DFT results

Within r2SCAN+SOC, Mo on the W site (site 2 of 2) in W₂Ru₃Co₃ intermetallic (#187) (on 1 of 6 sublattice sites) is found to have a density of states within about 0.4 eV of the Fermi energy of 0.827 states/eV per atom.
Al on the Fe site in Cs₄FeO₃ (cesium iron oxide) (#2) (on 1 of 4 sublattice sites) was studied in DFT-PBEsol (remark: doubtful: the moment doesn't fit the electron count, so bands are partly filled on this k-mesh), where its total magnetization of the cell equals 12 μ_B and its maximum site-projected spin moment equals 3.021 μ_B.